First-principles data

When a free-standing (112) slab of tetragonal (P42/nmc) HfO2 with 6 cation layers (clean slab with symmetry constraints, indexed to a 3.6 × 3.6 × 5.2 Å bulk cell) is calculated with r²SCAN+rVV10 (remark: not checked against measurements; keeps its phase only while its symmetry is held), the ECoN in cation layer 1 from the surface (mean of both sides) is 5.2, the ECoN in cation layer 2 from the surface (mean of both sides) is 6.9 and the ECoN in cation layer 3 from the surface (mean of both sides) is 6.9.
When a free-standing (110) slab of tetragonal (P42/nmc) Hf0.5Zr0.5O2 with 12 cation layers (hkl relative to a 3.6 Å × 3.6 Å × 5.2 Å cell, alternating Hf and Zr cation planes, unpassivated) is calculated with r²SCAN+rVV10 (remark: not checked against measurements; it may have no barrier to the lower form; only metastable), the effective coordination number in cation layer 1, counted from the surface with the higher vacuum level is 4.8, the effective coordination number in cation layer 2, counted from the surface with the higher vacuum level is 6.1, the effective coordination number in cation layer 3, counted from the surface with the higher vacuum level is 6.7, the effective coordination number in cation layer 4, counted from the surface with the higher vacuum level is 6.7, the effective coordination number in cation layer 5, counted from the surface with the higher vacuum level is 6.9 and the effective coordination number in cation layer 6, counted from the surface with the higher vacuum level is 6.6.
We ran r²SCAN+rVV10 on a free-standing (001) film of 6 cation layers cut from polar orthorhombic (Pca21) ZrO2 (polar axis c, bare, faces named by its polarization as cut) (remark: not checked against measurements; the film left that phase as it relaxed, and what it became depends on the search) and found that its ECN of cation layer 1 from the P+ surface is 4.8, its ECN of cation layer 2 from the P+ surface is 5.7, its ECN of cation layer 3 from the P+ surface is 5.7, its ECN of cation layer 4 from the P+ surface is 5.8, its ECN of cation layer 5 from the P+ surface is 5.7 and its ECN of cation layer 6 from the P+ surface is 4.8.